crystal & space group & case & functional & result \\
\hline
Al4TlRh5 & P4/mmm & applied [100]–[001] shear of +3.6% & DFT (r2SCAN) & average nearest-neighbor distance 2.572 Å; minimum distance from Tl to its nearest neighbors 2.845 Å; longest Tl bond length in the first coordination shell 3.080 Å \\
WV3CN2 & Imm2 & at the lattice parameters of Nb3WCN2 & DFT (r2SCAN) & average nearest-neighbor distance 2.071 Å; mean distance between the V site and its first-shell neighbors 2.163 Å \\
Ag4Hg5Al & P4/mmm & on the lattice of Ag4Zn5Al & DFT (r2SCAN) & average nearest-neighbor distance 2.752 Å; average distance from the Hg site to its 12 nearest neighbors 2.805 Å \\
ZnAuNi2 & I4/mmm & -2.25% biaxial strain in (001), no Poisson relaxation & DFT (r2SCAN) & average nearest-neighbor distance 2.564 Å; minimum distance from Zn to its nearest neighbors 2.564 Å; longest Zn bond length in the first coordination shell 2.652 Å \\
CuNiLa2 & Amm2 & applied [100]–[001] shear of +2.25% & DFT (r2SCAN) & average nearest-neighbor distance 2.794 Å; minimum distance from Ni to its nearest neighbors 2.657 Å; longest Ni bond length in the first coordination shell 3.411 Å \\
AlCsS2 & C2/c & at the lattice parameters of CsAlSe2 & hybrid DFT (HSE06) & average nearest-neighbor distance 2.677 Å; average distance from the S site to its 2 nearest neighbors 2.275 Å \\
ZnMgSrF6 & P312 & +1% biaxial strain in (0001), no Poisson relaxation & hybrid DFT (HSE06) & average nearest-neighbor distance 2.060 Å; minimum distance from Mg to its nearest neighbors 2.001 Å; longest Mg bond length in the first coordination shell 2.001 Å \\
Cs3SbO4 & Imm2 & at the lattice parameters of Cs3BiO4 & hybrid DFT (HSE06) & average nearest-neighbor distance 2.243 Å; average distance from the Sb site to its 4 nearest neighbors 1.890 Å \\